formula & symmetry & system & theory & remark & result \\
\hline
SiH$_2$OC(CH$_3$)(CHC(CH$_3$)(O))* → acac* + SiH$_2$* on Pt(111) & - & acac: acetylacetonate & rev-vdW-DF2 & - & d$_{TS}$(O-Si), breaking bond 2.27 Å; imaginary frequency of the transition state (magnitude, rigid slab) 123 cm-1; total net Bader charge of the adsorbed species in the TS geometry 0.84 e; zero-point energy correction to the forward activation energy -0.07 eV \\
OsSi (osmium monosilicide) & Pm$\bar{3}$m & suspended 0.57 nm diameter [100]-oriented nanowire, modeled as a periodic Os$_3$Si$_3$ cell of 6 atoms & r2SCAN & magnetic here, unlike the bulk, perhaps spuriously & average relaxation-induced bond strain with respect to the ideal as-cut geometry -3.3 %; maximum transverse internuclear separation d$_{max}$ in the wire 4.3 Å \\
Co & Fm-3m & in shear on (111) along [11-2], other stresses relaxed & PBEsol & past the first instability in PBEsol & bond length d of the most stretched Co–Co pair at a shear strain of 10.5% 2.565 Å; bond length d of the most stretched Co–Co pair at a shear strain of 12.2% 2.584 Å; bond length d of the most stretched Co–Co pair at a shear strain of 14% 2.603 Å; bond length d of the most stretched Co–Co pair at a shear strain of 15.7% 2.622 Å; bond length d of the most stretched Co–Co pair at a shear strain of 17.5% 2.643 Å; bond length d of the most stretched Co–Co pair at a shear strain of 21% 2.684 Å \\
TiO$_2$ (titanium dioxide) & P4$_2$/mnm & (101) slab, rutile-type structure, 17.4 Å slab, relaxed in the 1×1 cell, cut between atomic planes 0.97 Å apart, with O outermost on both sides, on one of the slab's two faces, for the Ti atom 0.80 Å below the outermost atom & r2SCAN & may depend on the slab's thickness & surface-normal shift from the bulk lattice site (positive toward the vacuum, lower of 2 different values) -0.08 Å; Δz relative to the bulk site, outward positive, highest of 2 distinct values -0.07 Å; in-plane displacement from the bulk position 0.25 Å; net Bader charge 2.29 e; shortest Ti-O interatomic distance 1.801 Å \\
β-Si$_3$N$_4$(0001) with surface densities of 6.0 nm⁻² for NH$_2$ and 6.0 nm⁻² for NH & - & band of the antisymmetric deformation of CH3 bonded to O (4 modes per cell) at the reacting site after the step N-H* + SiPh(OMe)3 → N-SiPh(OMe)2* + MeOH, slab model with a cell area of 1.5 nm² & PBEsol & not checked against measurements; the product may have lower forms; rough, from few k-points & IR band intensity per simulation cell (sum over both field directions parallel to the surface) 25 km/mol \\
Si$_3$N$_4$/GaN (polar faces) & - & interstitial H (charge -1; 4.6 Å into the GaN from the interface at the N face (000-1) of GaN; nearest its centre are H at 0.0 Å, Ga at 1.8 Å and Ga at 1.9 Å) in a stack & PBEsol on HSE06 geometries & atoms' shifts narrowly missed their lab check; one small model of the interface & defect-induced initial-state Ga 2p binding-energy shift averaged over 3 atoms 2.7 Å from the defect center -0.34 eV; defect-induced initial-state Ga 2p binding-energy shift averaged over 3 atoms 3.7 Å from the defect center -0.43 eV; defect-induced initial-state N 1s core-level shift for one atom 3.8 Å from the defect center -0.41 eV \\
amorphous InGaZnO4 with 6.9 OH per nm² & - & band of the Mo-O stretch of O bonded to Ga and Mo (the higher in wavenumber of 2 such; one mode per cell) at the reacting site after the step O-MoO2Cl* + H2O → O-MoO2(OH)* + HCl (earlier: MoO2Cl2 binds at O-H and loses Cl as HCl), 1.2 nm² cell & PBEsol & not checked against measurements; one small patch, and a learned potential made the glass; the product may have lower forms & I$_{IR}$ per cell (E ⊥ surface) 56 km/mol \\
(2×1) Ge(100) with H on every dimer atom, one each & - & etch step (*Ge)2GeBr2 + Br(g) → (*Ge)GeBr3 + *Ge• (Br• breaking the Ge-Ge back bond; once the site has reacted with 1 HBr), in-plane supercell area: 1.28 nm2 & RPBE//r2SCAN+rVV10 & r2SCAN+rVV10 missed its lab check on barriers; a barrierless path may exist; its electronic state is in doubt; semilocal DFT tends to lower or remove radicals' barriers; the path was followed in a higher electronic state; the saddle covers only part of the step; without the halogen atom's spin-orbit coupling & TS energy relative to separated reactants -0.79 eV \\
amorphous In-Ga mixed oxide with a molar In-to-Ga ratio of 2:1 & - & O atom (bonded to 3 In and 1 Ga; 2.58 Å from the defect) at an O vacancy holding two H (charge +2; as one H on metal and a hydroxyl; the missing O was bonded to 2 In and 1 Ga; nearest metals Ga at 1.9 Å, In at 2.2 Å, In at 2.2 Å, In at 3.4 Å and In at 3.7 Å) & HSE06 on r2SCAN geometries & such values missed their lab check; a learned potential made the glass & nuclear quadrupole coupling constant C_Q of ¹⁷O -2.29 MHz \\
monoclinic HfO2 & P21/c & W on Hf's site next to a vacancy of O, on the O site with 3 Hf neighbours at a mean 2.08 Å, net spin 1 μB at charge +3 and 2 μB at charge +2 & DD-r2SCAN & the spin is unsure; the pair isn't bound at some charges; such values missed their lab check & PL FWHM (0 K, electron capture, initial charge +3) 0.55 eV \\
formation of Mo(CH$_2$CHCH$_2$)$_3$* and CH$_2$CHCH$_2$* from Mo(CH$_2$CHCH$_2$)$_4$* on the (110) facet of Mo already carrying 2.9 CH$_2$CHCH$_2$* per nm² & - & periodic surface cell of 1.75 square nanometres & r2SCAN+rVV10//rev-vdW-DF2 & the same calculation in rev-vdW-DF2 missed its lab check on clean surfaces' barriers; the layer rearranges into a higher form than its reference, and a lower one may exist; the search may have missed a lower arrangement of the layer; no saddle, and the path may rise further & proposed-path barrier height above the adsorbed initial state 0.27 eV \\
reaction Si2H6* → 2 SiH3* on Co/Si-terminated CoSi(100) precovered with 0.6 iPr-dad per nm² & - & 1.56 nm² cell, iPr-dad: 1,4-diisopropyl-1,4-diazabutadiene & r2SCAN+rVV10//rev-vdW-DF2 & not checked against measurements; it may split as it lands; the energy of spin polarization is rev-vdW-DF2's; the slab's lower magnetic state isn't used & ΔE of reaction with adsorbates at infinite separation -0.65 eV \\